DFT results

1. reaction HCOOH* → HCO* + OH* on Ir(211) precovered with 1.6 hfac per nm², 1.82 nm² cell, hfac: hexafluoroacetylacetonate: RPBE//rev-vdW-DF2 (remark: the barrier may be too high, as the path starts above the reactants' lowest state) forward barrier E_a,fwd, referenced to the adsorbed reactant 1.24 eV, reverse reaction barrier with respect to separately adsorbed products 1.74 eV